PET-MAD-S 1.6 (machine-learned potential) gives RuNiAl2 in P4/mmm (+1% biaxial strain in the (110) plane) a strain-induced change in total energy of 2.985 meV atom⁻¹ and a mean in-plane stress (negative in compression) of 3.712 GPa.